Computed values

Compound & System & Functional & Remark & Result \\
\hline
surface-bound COH on PtSi (011) in the b < a < c axis setting, Si-terminated & - & RPBE//rev-vdW-DF2 & the same calculation in rev-vdW-DF2 missed its lab check; the surface itself rearranges & formation energy w.r.t. CH4(g) + H2O(g) + H2(g) 3.06 eV \\
RuH(PF3)4/Ru(0001) & - & RPBE//rev-vdW-DF2 & the same calculation in rev-vdW-DF2 missed its lab check; a bond is so stretched that an adsorbate may be little more than its pieces; some starts fell apart, so it may be short-lived & formation energy referenced to solid Ru and gas-phase HF, PH3 and H2 -5.29 eV \\
chlorine interstitial (Cl_i) in amorphous Ga-Zn oxide with Ga:Zn = 1:2 & for E_F at the CB minimum and ½Cl2 as the reservoir, at the position where Cl settles at charge -1 as chloride, with bond distances to Zn of 2.34, 2.39 and 2.55 Å & HISS & a learned potential made the glass; not checked against measurements; one site in one model & formation energy of the defect in the -1 charge state -1.80 eV \\
Mo(HN(CH3)2)(N(CH3)2)3(NH) adsorbed on Mo/N-terminated β-Mo2N(001) & - & RPBE//rev-vdW-DF2 & the same calculation in rev-vdW-DF2 missed its lab check & formation energy referenced to solid Mo and gas-phase CH4, NH3 and H2 9.64 eV \\
CCHCHCCHCO/Ir(111) & - & RPBE//rev-vdW-DF2 & the same calculation in rev-vdW-DF2 missed its lab check & formation energy w.r.t. CH4(g) + H2O(g) + H2(g) 8.42 eV \\
MoHCp adsorbed on Mo(110) & - & r²SCAN+rVV10//rev-vdW-DF2 & the same calculation in rev-vdW-DF2 missed its lab check & formation energy w.r.t. Mo(s) + CH4(g) + H2(g) 4.41 eV \\
adsorbed TiHCl on N/Ti-terminated TiN(100) & - & RPBE//rev-vdW-DF2 & the same calculation in rev-vdW-DF2 missed its lab check & ΔE_form with Ti(s) and HCl(g) as reference states -1.06 eV \\
water molecule taken up intact or as two OH groups by a loosely packed amorphous InGaZnO4 network of density 4.75 g/cm³ & mean over sites beside voids, Fermi level at the conduction band minimum, against water vapour & HISS & a learned potential made the glass; not checked against measurements, and a related check on crystals missed; without dispersion & formation energy (charge 0, as two hydroxyls) -1.56 eV; formation energy (charge 0, as a whole molecule) -1.04 eV \\
a vacancy of W in amorphous W36Si14N50 & mean over sites & PBEsol on r²SCAN geometries & not checked against measurements; a learned potential made the glass; sites were chosen for an easy hop of the host's atom & vacancy formation energy relative to bulk W 1.31 eV \\
molecular N2 at an interstitial site in a-In-Ga-O (In:Ga atomic ratio 1:1) & E_F = E_CBM, with respect to N2(g), site bordering a void, geometry at charge 0: N2 molecule, one N with d(N–In) = 2.50 Å, the other without metal bonds & HSE06 (relaxed in HSE06) & a learned potential made the glass; not checked against measurements; without dispersion; one site in one model & formation energy of the defect in the 0 charge state 1.56 eV \\
adsorbed CH3CH2CH2C on Al/Ir-terminated IrAl(110) & - & optB88-vdW//rev-vdW-DF2 & the same calculation in rev-vdW-DF2 missed its lab check & energy of formation from CH4(g) and H2(g) 2.82 eV \\
MoH2 on tetragonal MoSi2(112) with Si termination & - & r²SCAN+rVV10//rev-vdW-DF2 & the same calculation in rev-vdW-DF2 missed its lab check & ΔE_form with Mo(s) and H2(g) as reference states -0.46 eV \\
interstitial oxygen in amorphous indium gallium zinc oxide (In:Ga:Zn = 1:4:1) & at a site where it rests at charge 0 as a peroxide ion, with O bonded to Ga at 1.85 Å, and O bonded to Ga at 1.87 Å, Ga at 2.26 Å, Fermi level at the conduction band minimum, against ½O2 & DD-PBE0 & a learned potential made the glass; not checked against measurements, and a related check on crystals missed; one site in one model; includes a lasting rearrangement of the glass & formation energy of the defect in the -2 charge state -2.80 eV \\
RhCl2 adsorbate on Si-terminated RhSi(011) with the MnP structure (lattice axes b < a < c) & - & RPBE//rev-vdW-DF2 & the same calculation in rev-vdW-DF2 missed its lab check; some starts fell apart, so it may be short-lived & formation energy w.r.t. Rh(s) + HCl(g) + H2(g) -0.87 eV \\
CH3CH2CH adsorbed on the Si-terminated NiSi2(111) surface & - & RPBE//rev-vdW-DF2 & the same calculation in rev-vdW-DF2 missed its lab check & energy of formation from CH4(g) and H2(g) 3.18 eV \\
interstitial oxygen in amorphous indium gallium zinc oxide (In:Ga:Zn = 2:1:2) & at a site where it rests at charge 0 as a peroxide ion, with O bonded to Zn at 1.99 Å, Zn at 1.99 Å, and O bonded to Zn at 1.96 Å, In at 2.24 Å, Fermi level at the conduction band minimum, against ½O2 & r2SCAN & a learned potential made the glass; not checked against measurements, and a related check on crystals missed; a single hole may be bound too weakly; one site in one model; a lower form of another sort isn't counted & formation energy of the defect in the -1 charge state 0.30 eV \\